DFT results

We ran RPBE//rev-vdW-DF2 on the reaction RuCp2* → Ru(Cp)* + (Cp)* on Ru(10-15) precovered with 11.8 H per nm² (1.69 nm² cell) and found that its TS energy vs. gas-phase reactant is 0.70 eV.

When the dissociation of adsorbed CH3CH(CH3)OH into adsorbed CH3C(CH3)OH and H on Ir(111) with 1.9 preadsorbed Cp ligands per nm² (1.61 nm² cell) is calculated with RPBE//rev-vdW-DF2 (remark: the layer has a lower arrangement that the search missed; any barrier to entering the layer is left out), the TS energy vs. gas-phase reactant is 1.38 eV.